Calculated properties

O8 Ti1 Zr3 (space group I-42m), neutral interstitial O (O_i), 24-atom cell, μi = μi(pure element) by r2SCAN (remark: doubtful: it includes the strain energy of another functional's geometry) -> formation energy E_f 1.99 eV
Cs1 Hg2 (space group Fd-3m), neutral interstitial Hg (Hg_i), 24-atom cell, Hg-rich growth conditions by MACE-MPA-0 (machine-learned potential) (remark: doubtful) -> formation energy E_f -0.06 eV
alpha-Ti (space group P63/mmc), neutral O interstitial, 36-atom cell, from the pure elements by r2SCAN -> formation energy E_f -6.11 eV
Al2SbAs (space group P-4m2), neutral Sb-on-As antisite, 32-atom cell, from the pure elements by PET-OMat-S+D3(BJ) (machine-learned potential) -> formation energy E_f 0.63 eV
HfTiVN3 (space group P3m1), neutral Hf vacancy, 24-atom cell, from the pure elements by TPSS (remark: doubtful: it includes the strain energy of another functional's geometry) -> formation energy E_f 2.36 eV
Ge2 In1 Te5 Y1 (space group P3m1), neutral Ge monovacancy (V_Ge) (site 1 of 2), 36-atom cell, μi = μi(pure element) by vdW-DF-cx (remark: doubtful: it includes the strain energy of another functional's geometry) -> formation energy E_f 0.72 eV
BiSb5Te9 (space group P1), neutral Te vacancy (site 6 of 9), 30-atom cell, from the pure elements by r²SCAN+D3(BJ) -> formation energy E_f 1.73 eV
O3-NaRhO2, neutral Na monovacancy (V_Na), (0001) biaxial strain ε = -3%, 28-atom cell, relative to the pure elements by PBEsol -> formation energy E_f 1.77 eV